| Crystal | Case | Method | Remark | Shear domain wall energy (Frenkel-Kontorova model) [eV/nm] | Formation energy of a tensile domain wall within the FK model [eV/nm] | Tensile domain wall width (Frenkel-Kontorova model) [nm] |
|---|---|---|---|---|---|---|
| a bilayer of GaSe-type In2SeTe (Te-In-In-Se from the bottom) on GaSe-type In2SeTe (Se-In-In-Te from the bottom) sliding from AbbA BccB to AbbA CaaC stacking | sites lettered from the bottom, anions in capitals | r2SCAN+rVV10 | not checked against measurements | 0.630 | 1.047 | 6.20 |